Simulation summary

When a (100) slab of MgHf2Ni2 (space group P4/mbm, No. 127) (t_film = 3.6 Å) is calculated with vdW-DF-cx (remark: doubtful: it includes the strain energy of another functional's geometry), the surface energy is 2.14 J/m2.